DFT results

Within r2SCAN meta-GGA, Nb4Co4Ga2BiSb in I-4 (remark: doubtful) is found to have an electron effective mass of 0.52 m_e.
CsZnInBr5Cl in P1 was studied in r2SCAN meta-GGA, where its electron effective mass equals 0.69 m_e.
calcium zinc oxide (Ca3ZnO4) in Cmmm was studied in r²SCAN+D3(BJ)-ATM, where its electron effective mass equals 0.37 m_e.
Rb2Mg2PSb in P4mm was studied in TPSS, where its electron effective mass equals 0.19 m_e.
AlSiS3 in C2/m was studied in HSE06+D3(BJ), where its electron effective mass equals 0.40 m_e.
B4P2AsSb in P-4m2 was studied in GFN1-xTB (tight binding), where its electron effective mass equals 0.50 m_e.
Ag2CdSiSSe3 in Cm was studied in TASK, where its electron effective mass equals 0.20 m_e.
Within GGA-PBEsol, AlPSe4 in I-4 is found to have an electron effective mass of 0.53 m_e.